Calculated properties

Task: estimate the r2SCAN meta-GGA result for the (11$\bar{2}$0) facet of AlTaCSi [R3m] (4.6 Å film).
Answer: density of states within about 0.2 eV of the Fermi energy 0.334 states/eV per atom

Task: estimate the RPBE result for the (100) facet of Ru$_{2}$Ir [Immm] (9.5 Å film).
Answer: density of states within about 0.2 eV of the Fermi energy 1.353 states/eV per atom

Q: What does DFT (PBE) give for the (110) surface of CrFeB8 [P2/m] (5.0 Å film) (remark: doubtful)?
A: The density of states within about 0.2 eV of the Fermi energy is 0.276 states/eV per atom.

Task: estimate the LDA (VWN)+SOC result for a (110)-oriented slab of lithium metal (about 7 Å thick, with Ca for the outermost Li).
Answer: density of states within about 0.2 eV of the Fermi energy 1.597 states/eV per atom

Q: What does DFT (PBE) give for the (110) facet of ordered Hf$_{0.5}$Ti$_{0.5}$N [P4/mmm] (8.8 Å film)?
A: The density of states within about 0.2 eV of the Fermi energy is 0.513 states/eV per atom.

Task: estimate the DFT-LDA result for Li$_{5}$In$_{4}$ [P$\bar{3}$m1].
Answer: density of states within about 0.2 eV of the Fermi energy 0.166 states/eV per atom

Q: What does DFT (PBEsol) give for Pd$_{2}$AgSn$_{2}$ [P3m1]?
A: The density of states within about 0.2 eV of the Fermi energy is 0.327 states/eV per atom, the isotropic shear modulus μ (Hill approximation) is 34.33 GPa, the VRH Young's modulus is 93.89 GPa, the C$_{11}$ is 170.3 GPa, the C$_{12}$ is 106.8 GPa and the C$_{13}$ is 81.62 GPa.

Q: What does DFT (PBEsol) give for the (001) facet of brezinaite (Cr$_{3}$S$_{4}$) [C2/m] (16.2 Å film)?
A: The density of states within about 0.2 eV of the Fermi energy is 0.448 states/eV per atom, the spin polarisation of the electronic states near the Fermi level is 16.42 % and the largest atomic spin magnetic moment is 3.093 μB.